[PBE+D3(BJ)] 2H-AlP(10-10) surface, 6.6 Å thin film: calculated lowest direct bandgap = 2.170 eV [observed: bulk AlP (F-43m): smallest direct gap 3.6 eV (298 K)]